[r2SCAN+rVV10] fluorinated (110) facet of rutile-phase TiO₂ bearing 5.2 terminally bonded and 5.2 bridge-bonded fluorine atoms per nm², etch step *TiF + HCl(g) → *TiF-Cl + H (on 1 F) (HCl splitting its H-Cl bond), 1.15 nm² surface cell (remark: sensitive to the slab's thickness; the path only exchanges a proton, and ends with the molecule whole; the surface is metastable, as it has a lower form): net Bader charge on the reacting Ti atom at the saddle point = 2.35 e, net Bader charge on the reacting O atom at the saddle point = -1.17 e, net Bader charge on the reacting Cl atom at the saddle point = -0.50 e, net Bader charge on the reacting H atom at the saddle point = 0.57 e
[r2SCAN molecular dynamics] bare Pt(111), one impact of a neutral 6.8 eV Xe atom, incident at 30° from the normal, on a line that passes 1.75 Å from Pt at the top and 1.50 Å from Pt at the top, slab at 0 K, depths below the host's highest atom, negative above it (remark: one trajectory, not a mean): depth of the projectile at t = 1.3 fs = -4.41 Å, depth of the projectile at t = 24 fs = -3.78 Å, depth of the projectile at t = 44.4 fs = -3.21 Å, depth of the projectile at t = 64.9 fs = -2.65 Å, depth of the projectile at t = 86.4 fs = -2.11 Å, depth of the projectile at t = 96.3 fs = -1.92 Å
[rev-vdW-DF2//r2SCAN+rVV10] a-Si₃N₄ with 4.3 NH₂/nm² and 4.3 NH/nm², reaction BuCCH → C6H9* + H* (by C-H scission, opening one of the surface's Si-N bonds; BuCCH = 1-hexyne), 1.16 nm² supercell (remark: not checked against measurements; its edge-sharing tetrahedra may be unusually reactive; one patch of a glass that a learned potential made; the slab has a lower form): ΔE, separated reactants → adsorbed products = -0.46 eV
[scalar-relativistic CCSD(T)] isolated P⁰–Au⁰ atom pair, lowest state found, head-on (180° c.m. scattering), c.m. energies (remark: not checked against measurements): apsis of the collision at 1 eV = 1.748 Å, apsis of the collision at 3 eV = 1.669 Å, apsis of the collision at 10 eV = 1.510 Å, apsis of the collision at 30 eV = 1.307 Å, apsis of the collision at 100 eV = 1.056 Å, apsis of the collision at 300 eV = 0.829 Å
[ωB97M-V//ωB97X-D3(BJ)] the gas-phase ion-pair formation e⁻ + GeMe3(OtBu) → GeMe3⁺ + OtBu⁻ + e⁻ (remark: not checked against measurements): thermochemical onset at 0 K = 8.48 eV
[transition-state theory on HSE06-D3(BJ)//r2SCAN+rVV10] YF₃ surface with (010) orientation, ligand transfer F* + Hhfac → hfac* + HF, which hands hfac to a top Y atom (originally bonded to 8 F), 1.66 nm² surface cell (remark: r2SCAN+rVV10 missed its lab check on barriers; the products lie above the transition state): common logarithm of the reaction frequency per free site in s⁻¹ at 150 °C, gas supplied at 1 Torr = 3.7, common logarithm of the reaction frequency per free site in s⁻¹ at 250 °C, gas supplied at 1 Torr = 2.9, common logarithm of the reaction frequency per free site in s⁻¹ at 350 °C, gas supplied at 1 Torr = 2.4, log10(k/s⁻¹) from the adsorbed state at 150 °C = 6.2, log10(k/s⁻¹) from the adsorbed state at 250 °C = 7.6, log10(k/s⁻¹) from the adsorbed state at 350 °C = 8.5
[scalar-relativistic r2SCAN] an isolated pair of neutral K and As atoms, lowest electronic state found, spin-unrestricted: total spin squared ⟨S²⟩ at an interatomic distance of 0.2 Å = 2.00, total spin squared ⟨S²⟩ at an interatomic distance of 0.25 Å = 2.01, total spin squared ⟨S²⟩ at an interatomic distance of 0.3 Å = 2.01, total spin squared ⟨S²⟩ at an interatomic distance of 0.35 Å = 2.01, total spin squared ⟨S²⟩ at an interatomic distance of 0.4 Å = 2.01, total spin squared ⟨S²⟩ at an interatomic distance of 0.45 Å = 2.01
[rev-vdW-DF2//r2SCAN+rVV10] AlN(0001), with NH2 on three in four of the top Al atoms and NH3 on the rest, reaction N-H* + MoCp2H2 → N-MoH2(C5H5)* + CpH (MoCp2H2 = bis(cyclopentadienyl)dihydridomolybdenum), 1.00 nm² cell (remark: r2SCAN+rVV10 missed its lab check on barriers; the polar slab has an unscreened field): activation energy Ea referenced to the adsorbed state = 3.09 eV, apparent activation energy relative to the separated reactants = 2.49 eV